DFT results

According to GGA-PBEsol, Ru/Ag(111) (single adatom, 3% biaxial compression) (remark: the same calculation in r2SCAN+rVV10 missed its lab check on metal adatoms) has an atomic adsorption energy with respect to the isolated atom (negative means binding) of -2.978 eV.
At the GGA-PBEsol level, Au/Ir(111) (single adatom, 1.5% biaxial compression) (remark: the same calculation in r2SCAN+rVV10 missed its lab check on metal adatoms) shows an atomic adsorption energy with respect to the isolated atom (negative means binding) of -3.299 eV.